Computed values

Crystal & Symmetry & System & Functional & Remark & Result \\
\hline
Sc2Pt3Si2 & Pbam & r2SCAN structure, axes c < a < b & PBEsol & - & ballistic conductance per unit area across the (001) plane 0.181 ×10¹⁵ S/m²; ballistic conductance per unit area across the (100) plane 0.0795 ×10¹⁵ S/m²; ballistic conductance per unit area across the (010) plane 0.147 ×10¹⁵ S/m²; ballistic conductance per unit area across the (110) plane 0.116 ×10¹⁵ S/m²; ballistic conductance per unit area across the (101) plane 0.162 ×10¹⁵ S/m²; ballistic conductance per unit area across the (011) plane 0.181 ×10¹⁵ S/m² \\
a-InZnO (In:Zn = 2:1) & - & O atom (bonded to 3 In; 2.72 Å from the defect) at an O vacancy holding two H (charge +2; as one H on metal and a hydroxyl; the missing O was bonded to 4 In; nearest metals In at 2.1 Å, In at 2.2 Å, In at 2.7 Å, In at 3.1 Å and In at 3.5 Å) & HSE06 on r2SCAN geometries & such values missed their lab check; a learned potential made the glass & ¹⁷O QCC (C_Q) 4.89 MHz \\
clean (110) facet of W & - & MoCl5 adsorbed on a full inhibitor layer of hexanethiol (bound by HexSH → C6H13S* + ½ H2; 6.1 per nm²), less one molecule per cell,, in-plane cell area 1.48 nm² & transition-state theory on rev-vdW-DF2//r2SCAN+rVV10 & not checked against measurements; each molecule is taken to wait as the bound ion; it binds more strongly between the inhibitors; the adsorbed precursor is ionized, so this holds only at about one per cell; the reference layer relaxed to a lower form; with estimated vibrations & Arrhenius activation energy of molecular desorption at 400 °C 1.37 eV; common logarithm of k_des in s⁻¹ for the molecularly adsorbed species leaving intact at 250 °C 3.6; common logarithm of k_des in s⁻¹ for the molecularly adsorbed species leaving intact at 400 °C 6.6; common logarithm of k_des in s⁻¹ for the molecularly adsorbed species leaving intact at 550 °C 8.5 \\
Ge–S bond cleavage in GeH2(OH)-SGeH3 (a cluster model of GeS2) by HF in aqueous solution & - & with 3 extra explicit water molecules and 1 M etchant, via an associative route other than the lowest route identified & ωB97M-V/C-PCM//B3LYP-D4 & this method missed its lab check & free energy of activation ΔG_act (25 °C, max. rise from reactants or any prior minimum) 72.7 kJ/mol \\
shorted FeCAP made of (001)-oriented Pca21 Hf0.5Zr0.5O2 and W(110) electrodes & - & 8 cation planes thick, ordered alloy, bcc W strained to fit the film, abrupt single-domain model, polarization counted from cubic fluorite, with 1 O added for each outermost cation at its top interface, polarized toward the top interface, at the interface that the polarization points toward & r2SCAN+rVV10 & not checked against measurements & N_contacts/A for Hf(film)–W(electrode) 13.9 per nm²; minimum Hf(film)–W(electrode) interatomic distance d_min 3.02 Å; mean contact distance between the film's hafnium and the electrode's tungsten atoms 3.43 Å \\
the reaction Ti(CH3CH(CH2)CH3)F3* + H* → TiF3* + CH3CH(CH3)CH3* on Al-terminated γ-TiAl(110) & - & - & harmonic transition-state theory on r2SCAN+rVV10//rev-vdW-DF2 & the same calculation in rev-vdW-DF2 missed its lab check on barriers; a much lower path may exist; the slab's lower magnetic state isn't used & log10 of the forward rate constant in s⁻¹ at 200 °C, per site at unit coverages -0.5; log10 of the forward rate constant in s⁻¹ at 300 °C, per site at unit coverages 2.0; log10 of the forward rate constant in s⁻¹ at 400 °C, per site at unit coverages 3.7 \\
β-Si3N4(0001) terminated with 6.0 NH2 and 6.0 NH groups per nm² & - & reaction N-SiHCl2* + NH3 → N-SiHCl(NH2)* + HCl (co-reactant's ligand exchange; following N-H* + SiHCl3 → N-SiHCl2* + HCl; the grafted Si is bonded to one NH of the surface), in-plane supercell area 1.50 nm² & ωB97M-V//r2SCAN+rVV10 & r2SCAN+rVV10 missed its lab check on barriers & ΔE‡ (from the adsorbed state) 0.54 eV; TS energy vs. separated reactants 0.17 eV; effective energy barrier including the desorption step (largest climb from any state to any later state) 0.82 eV \\
Si-N bond-breaking reaction in wet etching of silicon nitride by aqueous H3PO4 plus H3O⁺ (cluster model Si(NH2)3-NH2) & - & 3 more waters included explicitly, 1 mol dm⁻³ etchant with its components already associated, proceeds associatively & PBE0-D3(BJ)/SMD//B3LYP-D4 & this method missed its lab check & Gibbs free energy of the reactant complex relative to the separated reactants at 25 °C -63.2 kJ/mol; Gibbs free energy of the first transition state (Si-O bond formation) relative to the separated reactants at 25 °C -41.7 kJ/mol; Gibbs free energy of the first intermediate (adduct) relative to the separated reactants at 25 °C -77.9 kJ/mol; ΔG of the second intermediate vs. separated reactants (adduct, 25 °C) -64.7 kJ/mol; ΔG(separated reactants → TS2) at 25 °C with 4 H transfers in TS2 -67.1 kJ/mol; Gibbs energy ΔG at 25 °C of the third intermediate (an adduct) referenced to infinitely separated reactants -139.0 kJ/mol \\
CuAl2 & I4/mcm & F interstitial migration, parallel to [001], where diffusion is fastest, HF and H2 partial pressures of 1 bar each, dilute-solution approximation, ignoring compound formation & r2SCAN+rVV10 + harmonic transition-state theory on rescaled r2SCAN geometries and vibrations & not checked against measurements & log₁₀[Φ/(atoms m⁻¹ s⁻¹)] at 800 °C 18.8 \\
amorphous oxide with a metal composition of In:Ga:Zn = 3:1:2 & - & In atom (neighbours O at 1.99, 2.15, 2.16, 2.17 and 2.24 Å; nearest metal Ga at 2.98 Å), no defects, quench #1 & HSE06 ΔSCF on r2SCAN geometries & not checked against measurements; a learned potential made the glass & core-electron binding energy shift ΔCEBE of In 3d from the In mean in the defect-free film 0.25 eV \\
CH3CHCHCCH adsorbed on Al/Ir-terminated IrAl(110) & - & - & RPBE//rev-vdW-DF2 & the same calculation in rev-vdW-DF2 missed its lab check & adsorption energy E_ads (negative = bound) -1.52 eV; energy of formation from CH4(g) and H2(g) 6.19 eV \\
ZrSi & Cmcm & V_Zr–V_Si complex & PBEsol & not checked against measurements & E_bind (energy cost of separating the pair) for Si vacancy and Zr vacancy 0.61 eV \\
amorphous InGaZnO4 (cooled at 3 K/ps) & - & Ga atom (bonded to 4 O; 3.20 Å from the defect) at an O vacancy holding one H (charge +1; as H on metal; the missing O was bonded to 2 In, 1 Ga and 1 Zn; nearest metals In at 2.1 Å, Zn at 2.2 Å, Ga at 2.2 Å, In at 2.8 Å and Ga at 3.3 Å) & r²SCAN & such values missed their lab check; a learned potential made the glass; includes a lasting rearrangement of the glass; the sign means little, as η is near 1 & ⁷¹Ga quadrupolar coupling constant C_Q 22.1 MHz; EFG asymmetry parameter η 0.96 \\
Mo in place of one Rh atom in the top plane of the stepped Rh(211) surface & - & - & rev-vdW-DF2 & - & signed vertical distance of Mo above the clean slab's top atoms -0.06 Å; displacement Δr of Mo from its nominal lattice site 0.08 Å; d_min(Mo–Rh) 2.49 Å; AIM atomic charge q_Mo 0.80 e; Δr_max (host atoms) 0.11 Å \\
reaction CH3C(O)OOH + SiH2(OH)(SiH2F) → CH3COOH + SiH2(OH)(OSiH2F) in aqueous solution & - & solutes in molecular (undissociated) form, 1 M in pure water, implicit solvation only & ωB97M-V/SMD//B3LYP-D4 & checked against only a few measurements & ΔG_rxn at 25 °C -574.0 kJ/mol; change in electronic energy on reaction -584.2 kJ/mol \\
gaseous MoBr2(CO)4 & - & name: dibromotetracarbonylmolybdenum & binary-encounter-Bethe (BEB) theory on Hartree-Fock orbitals with an ωB97M-V threshold & not checked against measurements; Hartree-Fock's electronic state may differ from DFT's & electron-impact total ionization cross section (TICS) at 10 eV 0.184 Å²; electron-impact total ionization cross section (TICS) at 12 eV 1.15 Å²; electron-impact total ionization cross section (TICS) at 15 eV 3.70 Å²; electron-impact total ionization cross section (TICS) at 20 eV 7.65 Å²; electron-impact total ionization cross section (TICS) at 30 eV 14.4 Å²; electron-impact total ionization cross section (TICS) at 50 eV 20.1 Å² \\
amorphous oxide with a metal composition of In:Ga:Zn = 1:3:2 & - & O vacancy (charge +1; the missing O was bonded to 2 In, 1 Ga and 1 Zn; nearest metals In at 2.0 Å, In at 2.0 Å, Ga at 2.2 Å, Zn at 2.5 Å and Zn at 3.6 Å) & HSE06 & not checked against measurements; a learned potential made the glass & E(q) − [E(q+1) + E(q−1)]/2 (positive means charge state q is never stable) 0.44 eV \\
AlN (wurtzite), Ca content 4.17% and Ta content 2.08% of cation sites & - & σ = 0, single SQS configuration, Al45Ca2TaN48 & LDA & the same calculation in r2SCAN+rVV10 missed its lab check & electromechanical coupling factor kt² 9.5 % \\
the gas-phase reaction AlMe3(py) → AlMe3 + pyridine & - & py: pyridine & a collision-limit estimate on r2SCAN-D4//PBE0-D3(BJ) & not checked against measurements & log10 k∞ (s⁻¹), upper bound, 200 °C 6.1; log10 k∞ (s⁻¹), upper bound, 300 °C 8.2; log10 k∞ (s⁻¹), upper bound, 400 °C 9.6 \\
an isolated pair of neutral H and Os atoms & - & lowest electronic state found, head-on collision, by centre-of-mass energy & scalar-relativistic r2SCAN & not checked against measurements; lacks spin-orbit coupling, which matters here & distance of closest approach r0 at E = 1 eV 1.139 Å; distance of closest approach r0 at E = 3 eV 1.072 Å; distance of closest approach r0 at E = 10 eV 0.933 Å; distance of closest approach r0 at E = 30 eV 0.755 Å; distance of closest approach r0 at E = 100 eV 0.545 Å \\
CH3COCHCOCH3 adsorbate layer on the molybdenum (111) surface & - & 1.2 nm² cell, acac: acetylacetonate & optB88-vdW//rev-vdW-DF2 & not checked against measurements & coverage-dependent average formation energy per adsorbate, θ = 0.8 nm⁻², relative to CH4, H2O and H2 in the gas phase 2.24 eV; coverage-dependent average formation energy per adsorbate, θ = 1.7 nm⁻², relative to CH4, H2O and H2 in the gas phase 2.19 eV; coverage-dependent average formation energy per adsorbate, θ = 2.5 nm⁻², relative to CH4, H2O and H2 in the gas phase 2.39 eV; coverage-dependent average formation energy per adsorbate, θ = 3.3 nm⁻², relative to CH4, H2O and H2 in the gas phase 2.67 eV; coverage-dependent average formation energy per adsorbate, θ = 4.2 nm⁻², relative to CH4, H2O and H2 in the gas phase 3.23 eV \\
bare, unpassivated (001) surface of the C54 polymorph of TiSi2 & - & F atom (bonded to N; one of 3 alike) of intact adsorbed NF3, adsorption density 0.64 nm⁻² & r2SCAN ΔSCF on r2SCAN+rVV10 geometries & not checked against measurements; the thin slab distorts; the surface is metastable, as it has a lower form; at best metastable, as a reacted form is lower & F 1s BE shift (after adding the work function of the surface without adsorbates, reference: F attached to N in NF3 vapor) -4.29 eV; initial-state contribution to the fluorine 1s chemical shift from fluorine bonded to nitrogen in NF3 vapour, corrected by adding the adsorbate-free substrate's work function 0.38 eV; screening term in ΔEB(F 1s) relative to N-bound F in NF3(g), with the adsorbate-free work function φ added to the Fermi-referenced EB -4.67 eV \\
SiOCH(CH2N(CH3)2)(CH3) adsorbed on Ni(111) & - & - & rev-vdW-DF2 & - & adsorbate net charge from Bader charge analysis 0.61 e; ΔΦ_ads at an area of 0.85 nm² per adsorbate -1.40 eV; highest harmonic vibrational frequency of the adsorbate 3031 cm-1 \\
α-cristobalite SiO2(101) with 4.9 single silanols per nm² & - & ordered monolayer of the aminosilane C10H16F9NSi (O-H* + R-SiMe2(NMe2) → O-SiMe2R* + HNMe2, R = 1H,1H,2H,2H-perfluorohexyl), 2.45 molecules per nm², 2 per cell & rev-vdW-DF2 & this kind of calculation missed its lab check; such changes were mostly too negative & work function change upon coating (vacuum level shift, no band bending) 0.17 eV \\